DFT results

InGaZnO₄ in the amorphous state, Ga atom (bonded to 5 O; 2.89 Å from the defect) at interstitial H (charge +1; as a hydroxyl; nearest metals Ga at 2.4 Å, Zn at 2.4 Å, Zn at 2.5 Å, Zn at 2.8 Å and Ga at 2.9 Å); r2SCAN (remark: not checked against measurements; a learned potential made the glass; without the cell's charged background, about 0.2 eV higher per unit of positive charge; with the core hole its sign may differ); initial-state Ga 1s binding-energy shift (relative to its element's mean in the defect-free film) -0.51 eV; initial-state Ga 1s binding-energy shift (relative to the same atom without the defect) 0.03 eV
CHC* → C2* + H* on Hf/N-terminated HfN(100); rev-vdW-DF2 (remark: not checked against measurements; the program warned about an electronic state); reaction energy (each species adsorbed separately) 0.43 eV
gaseous ReF5; ωB97X-D3(BJ); dipole moment 0.00 D
clean m-HfO₂(1̄11), N atom (bonded to 2 C and Hf) of intact adsorbed HfCp(NMe2)3, coverage 0.76 per nm²; PBEsol ΔSCF on r²SCAN+rVV10 geometries (remark: not checked against measurements); core-level N 1s binding-energy shift (relative to N bonded to 2 C and Hf in gaseous HfCp(NMe2)3) -0.53 eV
excess hydrogen atom in a-Pd₇₈Cu₆Si₁₆, in one cell, at the highest saddle of the easiest endless path, with nearby atoms Pd 1.66, Pd 1.72, Pd 1.74 Å away; r2SCAN (remark: a learned potential made the glass); imaginary vibrational frequency of H in the fixed host (lowest of three modes) 469 cm⁻¹; vibrational frequency of H in the fixed host (middle of three modes) 1219 cm⁻¹; vibrational frequency of H in the fixed host (highest of three modes) 1602 cm⁻¹
hydrogenated amorphous silicon carbon nitride (SiCN:H) with 39 at.% H (model composition Si₃₆N₂₂C₂₈H₅₄), reaction Si-C + H2O → Si-OH + H-C of one molecule with one Si-C bond, lowest found in a search over such bonds; rev-vdW-DF2 on r²SCAN+rVV10 geometries (remark: barely checked against measurements; the glass is a bond-switching model; probably about 0.2 eV too low, to judge by coupled cluster on molecules); transition-state energy (relative to the free gas and the empty glass) 0.63 eV
free-standing (001) slab of polar orthorhombic (Pca21) ZrO₂ with 4 cation layers, polar axis c, with 2 × (O replaced by 2 F) on each face per 27 Å² cell, faces named by its polarization as cut; HSE06 on r²SCAN+rVV10 geometries (remark: not checked against measurements; the film left that phase as it relaxed, and what it became depends on the search; rough, as the bare film leaves this phase); energy change from the bare film (per O replaced by 2 F, taking up HF and giving off H2O, negative if favorable) -2.350 eV
amorphous In-Ga-Zn-O (In:Ga:Zn = 5:1:3), O atom (bonded to 3 In and 1 Zn; 3.43 Å from the defect) at an O vacancy holding one H (charge +1; as H on metal; the missing O was bonded to 1 Ga and 2 Zn; nearest metals Ga at 1.9 Å, Zn at 2.0 Å, Zn at 2.3 Å, In at 3.0 Å and Ga at 3.4 Å); r2SCAN (remark: not checked against measurements; a learned potential made the glass; without the cell's charged background, about 0.2 eV higher per unit of positive charge; with the core hole its sign may differ); initial-state O 1s binding-energy shift (relative to its element's mean in the defect-free film) 0.10 eV; initial-state O 1s binding-energy shift (relative to the same atom without the defect) 0.31 eV
interstitial F in amorphous In-Ga-Zn-O with an In:Ga:Zn atomic ratio of 1:3:2, mean over sites, Fermi level at the conduction band minimum, against ½F2; HSE06 (relaxed in HSE06) (remark: a learned potential made the glass; not checked against measurements); formation energy (charge -1) -3.43 eV
MgSiO₃ in the amorphous state, reaction Si-O + HF → Si-F + H-O of one molecule with one Si-O bond, at one 1.59 Å bond picked for a low transition state, with the attacked Si bonded to 4 O, and the leaving O to 1 Si and 2 Mg at angles of 90° and 135° to the bond; r²SCAN+rVV10 (remark: a learned potential made the glass; other bonds change too; counted from a lower form of the glass); zero-point correction to the energy of the molecule beside the bond before it reacts (relative to the free gas and the empty glass) 0.04 eV
Y,Sc-codoped t-ZrO₂ (P42/nmc) with 6.25% Y and 6.25% Sc on the cation sublattice and 3.12% of O sites vacant for charge compensation, stress-free, one quasi-random Zr28Y2Sc2O62 cell; HSE06 (remark: not checked against measurements; the tetragonal cell is distorted, and is tetragonal only on average); shortest edge of the pseudocubic cell 5.105 Å; middle edge of the pseudocubic cell 5.121 Å; longest edge of the pseudocubic cell 5.126 Å
CCHCHCHCC(a) → CCHCHCHC(a) + C(a), Al₃Sc(111), Al/Sc termination; optB88-vdW//rev-vdW-DF2 (remark: the same calculation in rev-vdW-DF2 missed its lab check); activation barrier from the adsorbed reactant 0.60 eV
AlCl adsorbed on Al-terminated θ-CuAl2(001) precovered with 15.7 Al per nm², 1.46 nm² cell; r²SCAN+rVV10//rev-vdW-DF2 (remark: the same calculation in rev-vdW-DF2 missed its lab check on clean surfaces; the surface itself rearranges; an adsorbed state may be short-lived); adsorption energy (negative if bound) -2.29 eV; change in adsorption energy from the clean surface (positive if weaker) -0.30 eV
ClF₃ adsorbed on hydroxylated α-Al₂O₃(0001) with 15.3 × 10¹⁴ bridging OH per cm², coverage 0.73 per nm², intact; ωB97M-V//r²SCAN+rVV10 (remark: not checked against measurements); adsorption energy (negative if bound) -0.79 eV
gaseous SnFI3, name: fluorotriiodotin; ωB97M-V//ωB97X-D3(BJ); I 5p share of the extra electron's orbital in the relaxed anion 58 %; Sn 5s share of the extra electron's orbital in the relaxed anion 30 %; Sn 5p share of the extra electron's orbital in the relaxed anion 6 %; root-mean-square radius of the extra electron's orbital in the relaxed anion 2.9 Å
titanium monosilicide (Pnma), random vacancies on the Ti sublattice, 6.2 per 100 lattice sites, or 12% of the Ti sites, atoms at rest, averaged over directions; LDA + Kubo-Greenwood on PBEsol geometries (remark: not checked against measurements; may be somewhat high, as the method gives the perfect crystal a resistivity too; the host has few or slow carriers, so it may be off severalfold); residual resistivity 181 μΩ cm; residual resistivity per defect concentration 29 μΩ cm per % of sites
fcc Rh Σ11 (113)[11̄0] symmetric tilt GB with S at the boundary, interstitial, 2.78 solute atoms per nm²; r2SCAN; shortest S-Rh distance 2.17 Å; Bader charge of the S solute -0.29 e; expansion normal to the boundary, relative to the clean one 0.28 Å
neutral Co atom interacting with a neutral Zr atom in vacuum, lowest electronic state found, head-on collision, by centre-of-mass energy; scalar-relativistic ωB97M-V (remark: not checked against measurements); distance of closest approach (at 1000 eV) 0.595 Å; distance of closest approach (at 3000 eV) 0.4143 Å
silicon (Fd3̄m), decohesion at a (111) layer of interstitial nitrogen atoms, 1.95 N per nm² or 1 per 4 primitive cells of the plane, neutral cell, cut between atomic planes 2.36 Å apart; r2SCAN; traction (at a rigid opening of 0.25 Å) 20.8 GPa; traction (at a rigid opening of 0.45 Å) 24.4 GPa; traction (at a rigid opening of 0.65 Å) 23.1 GPa; traction (at a rigid opening of 0.9 Å) 19.2 GPa; traction (at a rigid opening of 1.4 Å) 11.9 GPa; traction (at a rigid opening of 2.2 Å) 2.21 GPa
Be-substituted polar orthorhombic ZrO₂ with Be on 3.12% of cation sites and 1.56% of the O sites vacant to compensate it, stress-free, one quasi-random Zr31BeO63 cell, single domain, axis 1 the long one and 3 along the polarization as counted from fluorite; r²SCAN+rVV10; clamped-ion piezoelectric constant e33 0.63 C/m²; internal-strain part of the piezoelectric constant e33 -2.76 C/m²; clamped-ion elastic constant C33 421 GPa
amorphous In-Ga-Zn-O (In:Ga:Zn = 1:3:6), O vacancy (charge +1; the missing O was bonded to 2 Ga and 1 Zn; nearest metals Ga at 1.5 Å, Ga at 1.6 Å, Zn at 3.0 Å, Zn at 3.1 Å and Zn at 3.5 Å); r2SCAN (remark: not checked against measurements; a learned potential made the glass; this form is never the stable one in HSE06); standard deviation of the whole ESR pattern from In, Ga and H hyperfine splittings 66.6 mT; standard deviation of the whole ESR pattern from In, Ga and H hyperfine splittings (without the nucleus that adds most) 30.8 mT; participation ratio of the spin (as a share of a cell of about 150 atoms) 0.056
rock salt GaN with Sc on 8.33% of the cation sites, stress-free, one quasi-random Ga44Sc4N48 cell; PBEsol; lattice constant a 4.245 Å
first transition state in the aqueous oxidation of the Ge-Si bond of Ge(SiH3)3-SiH3 (a cluster model of SiGe) by HO2⁻, 3 further explicit waters, etchant at 1 mol/L, multistep oxidation; at this point: Si-O forms; ωB97M-V/SMD//B3LYP-D4 (remark: the vibrations don't confirm a saddle); Ge-Si Wiberg bond order (bond to the leaving group) 0.97; intrinsic atomic orbital charge on the central Ge -0.29 e; intrinsic atomic orbital charge on the leaving Si 0.50 e
amorphous In-Ga-Zn-O (In:Ga:Zn = 1:1:2), Zn atom (bonded to 3 O; to 4 O without the defect; 2.19 Å from the defect) at an O vacancy (charge 0; the missing O was bonded to 1 In and 2 Zn; nearest metals In at 1.8 Å, Zn at 1.8 Å, Zn at 2.2 Å, Zn at 2.8 Å and In at 3.4 Å); LAK on r²SCAN geometries (remark: such values missed their lab check; a learned potential made the glass); quadrupole coupling C_Q of ⁶⁷Zn 21.6 MHz